DFT results

According to RPBE, ordered Pd-for-W substitution (1 per 16 W sites) in wolfram (space group Im-3m) (W15Pd cell in Pm-3m, no net charge, uniaxial-stress tension in [100], other stress components zero) has a true tensile stress (at 15% tensile strain) of 20.4 GPa, a true tensile stress (at 16.2% tensile strain) of 20.2 GPa and a true tensile stress (at 17.5% tensile strain) of 19.0 GPa. According to DFT-PBEsol, NiAl (space group Pm-3m) (under a constant hydrostatic tension of 2 GPa, in tension along [100], other stresses relaxed, stress and strain counted from the hydrostatic state) has a true tensile stress (at 15% tensile strain) of 8.80 GPa, a true tensile stress (at 17.5% tensile strain) of 10.1 GPa, a true tensile stress (at 20% tensile strain) of 11.2 GPa, a true tensile stress (at 22.5% tensile strain) of 12.4 GPa, a true tensile stress (at 25% tensile strain) of 14.2 GPa and a true tensile stress (at 27.5% tensile strain) of 16.3 GPa.